Simulation summary

an O vacancy with 2 N in place of 2 O beside it near the interface of amorphous HfO2 on monolayer WSe2, 2.0 Å into the amorphous HfO2 from interface 1 / HSE06+D3(BJ) (remark: one site in one model; the defect moves or rebonds away from this site) / total spin magnetisation in charge state +1: 1 μB / largest Hirshfeld atomic magnetic moment, on N, in charge state +1: 0.60 μB
non-crystalline In₂O₃, reaction In-O + HBr → In-Br + H-O of one molecule with one In-O bond, lowest value found among bonds of this type / r2SCAN on r2SCAN+rVV10 geometries (remark: the same calculation in r2SCAN+rVV10 missed its lab check on reaction energies; a learned potential made the glass; the search is unsure in glasses with a metal; the attacked bond doesn't fully break) / energy change on reaction, starting from the free gas and the gas-free glass (negative when favoured): 0.07 eV
otherwise clean Si₀.₅Ge₀.₅(001)-(2×1) strained to the Si lattice constant (−2.0%), reaction SiH2Cl* → SiH2* + Cl* (decomposition of an adsorbed fragment; the group's Cl moves to a surface Si atom that is three or more bonds from its site, and its Si atom bonds to a surface Si atom that is two bonds from its site) at the two atoms of one dimer (Si-SiH2Cl and Si-Cl), 2.36 nm² supercell / rev-vdW-DF2//r2SCAN+rVV10 (remark: r2SCAN+rVV10 missed its lab check on barriers; a state with two lone dangling bonds may have a lower, spin-polarized form; one random arrangement of the alloy; the reference surface relaxed to a lower form) / Ea: 0.55 eV / activation energy for the back reaction: 0.84 eV
Bi segregated at the Σ5 (310)[001] symmetric tilt grain boundary in bcc Mo, area per solute atom of 0.78 nm² / r2SCAN (remark: only its sign was checked against measurements) / ΔW_sep per solute atom (Rice-Wang), solute at the most stable site of either fracture surface, negative for embrittlement: -3.45 eV / ΔW_sep (solute at its lowest-energy fracture-surface site): -0.70 J/m2
amorphous indium gallium zinc oxide with an atomic ratio of In:Ga:Zn = 2:3:1, In atom (neighbours O at 2.07, 2.08, 2.23, 2.23, 2.29 and 2.32 Å; nearest metal Ga at 3.00 Å; 2.61 Å from the defect) at interstitial H (charge +1; as a hydroxyl; nearest metals Ga at 2.5 Å, In at 2.6 Å, In at 2.6 Å, In at 2.8 Å and Zn at 3.2 Å) / LAK on r2SCAN geometries (remark: such values missed their lab check, which had only other elements; a learned potential made the glass; includes a lasting rearrangement of the glass) / QCC C_Q for In-115: -310 MHz / quadrupolar asymmetry: 0.23
o-hafnia (Pca2₁), carbon dopant on an oxygen site, O site with Hf coordination number 4 and average bond distance 2.18 Å, supercell moment 0 μB for charge +2, 1 μB for charge +1, metastable atomic arrangement for charge +1 / HSE06 (remark: it has rearranged away from the named sites; such values missed their lab check) / lattice relaxation energy in charge state +2, starting from the relaxed structure of charge state +1: 1.18 eV / Huang–Rhys factor in charge state +2, starting from the geometry of charge state +1: 40 / effective phonon energy ħΩ in charge state +2, along the +2/+1 configuration coordinate: 25 meV / lattice relaxation energy in charge state +1, starting from the relaxed structure of charge state +2: 1.10 eV / Huang–Rhys factor in charge state +1, starting from the geometry of charge state +2: 36 / effective phonon energy ħΩ in charge state +1, along the +2/+1 configuration coordinate: 25 meV
amorphous indium gallium zinc oxide with an atomic ratio of In:Ga:Zn = 1:1:4, O atom (bonded to 4 Zn; 3.08 Å from the defect) at interstitial H (charge -1; as H on metal; nearest metals Zn at 1.6 Å, Ga at 2.2 Å, Ga at 2.6 Å, Ga at 3.0 Å and Zn at 3.1 Å) / LAK on r2SCAN geometries (remark: such values missed their lab check; a learned potential made the glass; usually not the lowest form at this charge; includes a lasting rearrangement of the glass) / C_Q(¹⁷O): -2.29 MHz
clean GaAs(111)B-2×2, neutral Te atom on As's site, 1.66 nm² cell / HSE06-D3(BJ)//r2SCAN+rVV10 (remark: r2SCAN+rVV10 missed its lab check; the dopant has lost some of that site's bonds) / segregation energy from the fifth atomic layer to a top-layer site that bears an adatom (negative if favourable): -0.83 eV
dinickel silicide (Pnma), B bound to the Ni vacancy, vacancy-trapped B, energetically preferred among inequivalent Ni sites, 8 Ni nearest neighbours, plus one Si atom transferred from its own site to an Ni site, vacancy creation counted, B source B₂H₆ with H₂ evolved, extracted Ni to the pure element / PBEsol on rescaled r2SCAN geometries (remark: not checked against measurements) / energy of solution ΔE_sol (ZPE not included): 2.58 eV / dissolution energy with r2SCAN zero-point correction: 2.22 eV
Mo segregated to the coincidence interface between Rh(111) and TiN(001), interfacial solute density of one atom per 1.00 nm², 16:11 surface cells in coincidence at 4.3°, TiN side strained by 2.4% and -0.8% / RPBE (remark: not checked against measurements; an idealized interface, with no sites tried inside the TiN) / energy change on moving the solute from a substitutional site in bulk Rh to the most stable segregation site: -0.11 eV
CHC + O → C2 + OH reaction with all species adsorbed on Ir(100) / harmonic transition-state theory on rev-vdW-DF2 (remark: this method missed its lab check on barriers) / log10 of the forward rate coefficient in s⁻¹ per surface site at 200 °C, for unit coverages of the reactants: 1.5 / log10 of the forward rate coefficient in s⁻¹ per surface site at 300 °C, for unit coverages of the reactants: 3.5 / log10 of the forward rate coefficient in s⁻¹ per surface site at 400 °C, for unit coverages of the reactants: 4.9 / log10 of the reverse reaction rate per site in s⁻¹ at unit coverages and 300 °C: 9.8
β-Si₃N₄(0001) with 6.0 Si-H and 6.0 NH per 100 Å², etch step (*N)2(*NH)SiH + HF(g) + HF(g) → (*N)(*NH)SiHF + *NH + HF(g) (HF breaking the Si-N back bond (to *N), with a second HF as the proton's relay), cell area 1.50 nm² / HSE06-D3(BJ)//r2SCAN+rVV10 (remark: not checked against measurements; a better way to the gas may need less) / E_des of the gaseous product: 0.36 eV
HZO (Pc), zirconium vacancy paired with an oxygen vacancy, at an O site coordinated by 2 Hf and 2 Zr (mean distance 2.19 Å), magnetic moment 0 μB in charge state +2 and 1 μB in charge state +1, metastable configuration in charge state +1 / HSE06 (remark: a lower electronic state was found; one vibration describes it poorly; from an extrapolated curve; such barriers missed their lab check, and real ones can be far lower) / classical electron capture barrier at charge +2 from the configuration coordinate diagram: 0.01 eV / Marcus barrier for electron capture in charge state +2: 0.03 eV
a vacancy of Al at the 180° domain wall on (21-30) in wurtzite AlN, an IDB* with a kink every 2½ cells, whose step moves those kinks, charge -3, one defect per 123 Å² of wall / HSE06 on r2SCAN+rVV10 geometries (remark: not checked against measurements) / energy barrier for moving the defect-free domain wall over the same wall area: 1.497 eV
vanadium aluminum carbide (P6₃/mmc), nitrogen hopping between interstitial positions, highest-D direction, (001) in-plane, exposed to NH₃ and H₂ each at 1 bar, Henrian behavior and no compound precipitation assumed / RPBE + harmonic transition-state theory on rescaled r2SCAN geometries and vibrations (remark: not checked against measurements; one saddle of the network is mostly a move of host atoms, with an assumed prefactor; beyond the dilute limit, so only a formal value) / log₁₀[Φ/(atoms m⁻¹ s⁻¹)] at 400 °C: 7.6 / log₁₀[Φ/(atoms m⁻¹ s⁻¹)] at 800 °C: 13.7
the aqueous cleavage of the Si-O bond of Si(OH)F2-OSiH3 (a cluster model of SiO2) by F⁻, 4 further explicit waters, etchant at 1 mol/L, associative path / ωB97M-V/SMD//B3LYP-D4 (remark: this method missed its lab check; the change with temperature is unreliable) / Gibbs energy of activation at 80 °C taken as the largest increase from the reactants or any preceding minimum: 65.8 kJ mol⁻¹ / decadic logarithm of the Eyring–Polanyi rate per bond in s⁻¹ at 80 °C with etchant at 1 mol dm⁻³: 3.1
the reaction Cu(cyclo[CCHCHCHCH])* → Cu* + cyclo[CCHCHCHCH]* on Al/Cu-terminated θ-CuAl2(101) / rev-vdW-DF2 / Cu–C distance in the transition state, breaking bond: 2.81 Å / ν‡ (magnitude of the imaginary frequency, fixed slab): 55 cm-1 / Bader charge on the adsorbate in the transition state (net): -2.08 e / zero-point vibrational energy correction to the forward reaction barrier: -0.04 eV
Ge–O bond-breaking reaction in acid hydrolysis of SiGe oxide with H₃O⁺(aq), modeled by the Ge(OH)₃-OSiH₃ cluster, 6 added explicit waters, c(etchant) = 1 mol/L, along the associative path / ωB97M-V/C-PCM//B3LYP-D4 (remark: this method missed its lab check; in ωB97M-V/SMD it lies below a neighboring minimum, so is no barrier from that side; probably too high, as the hydronium must stay beside the bond) / relative Gibbs energy of TS2 (2 H transfers, 25 °C, separated reactants = 0): 46.3 kJ mol⁻¹
W/o-ZrO₂/W stack in short circuit ((001)-oriented Pca2_1 film, (110)-oriented metal), 8 cation planes thick, bcc W strained to fit the film, abrupt single-domain model, polarization counted from cubic fluorite, with 1/2 O removed and 1/2 F added for each outermost cation at its top interface, polarized toward the top interface, planes counted from the interface that the polarization points away from / r2SCAN+rVV10 (remark: not checked against measurements) / Fermi-level density of states of cation layer 7: 0.0089 per eV per cation / Fermi-level density of states of cation layer 8: 0.20 per eV per cation
α-cristobalite SiO₂(101) at a single-silanol coverage of 4.9 groups/nm², etch step (*CH2)Si(CH3)3 + HCl(g) → *CH3 + SiCl(CH3)3(g) (HCl breaking the last Si-C back bond), cell area 1.63 nm² / transition-state theory on HSE06-D3(BJ)//r2SCAN+rVV10 (remark: r2SCAN+rVV10 missed its lab check on barriers) / log10 of the rate of passage through the TS in s⁻¹ per free site from the gas-phase reactant at 1 Torr and 25 °C: -11.8 / log10 of the rate of passage through the TS in s⁻¹ per free site from the gas-phase reactant at 1 Torr and 250 °C: -5.8 / log10 of the rate of passage through the TS in s⁻¹ per free site from the gas-phase reactant at 1 Torr and 600 °C: -2.6 / log10 of the elementary-step rate constant in s⁻¹ from the adsorbed state at T = 25 °C: -6.4 / log10 of the elementary-step rate constant in s⁻¹ from the adsorbed state at T = 250 °C: 1.6 / log10 of the elementary-step rate constant in s⁻¹ from the adsorbed state at T = 600 °C: 5.9
amorphous Al₂O₃ with fluorine, reconstructed, recoil ejection of F from the surface, single trajectory, F bonded to 2 Al atoms of the slab and 1.58 Å lower than the highest atom, given 9.44 eV of kinetic energy along the outward normal, 1.11 nm² supercell, T = 0 K / r2SCAN molecular dynamics (remark: a learned potential made the glass) / potential energy gain after 60.2 fs: 7.52 eV
4H-silicon carbide (P6₃mc), hydrogen interstitial paired with a boron dopant on a carbon site, at a cubic (k) C lattice site, total spin moment 1 μB in the -1 charge state and 0 μB in the -2 charge state / DD-r2SCAN (remark: one charge is never the lowest (negative U); the pair isn't bound at some charges) / transition level ε(1-/2-) measured from the VBM: 2.40 eV / transition level ε(1-/2-) measured down from the CBM: 1.11 eV
defect complex of an oxygen vacancy and an added hydrogen atom near the a-HfO₂/a-SiO₂ heterointerface (model 2), within non-crystalline HfO₂, 0.3 Å from interface no. 1 / r2SCAN (remark: one site in one model; shallow levels aren't counted; the passivant doesn't stay bonded at the defect) / thermodynamically stable charge state with EF at the valence band maximum of amorphous HfO₂: 3 e / thermodynamically stable charge state for EF at the a-HfO₂ CBM: -1 e
reaction Ru(CH2CHCH2)2(cod)* → Ru(cyclo[CCH2CH2CHCHCH2CH2CH])(CH2CHCH2)2* + H* on Ru(0001) precovered with 7.5 NH per nm², 1.59 nm² cell, cod: 1,5-cyclooctadiene / harmonic transition-state theory on RPBE//rev-vdW-DF2 (remark: the layer has a lower arrangement that the search missed; may be too fast, as any rise to the separated fragments isn't counted) / log10 of the reactive sticking probability at 300 °C, assuming no blocking by the layer: -27.3